{"formula": "LaPd2Sn2 intermetallic", "sg": "C2/m", "case": "(110) surface, 13.0 Å thick film", "xc": "rev-vdW-DF2", "work function [eV]": 4.59}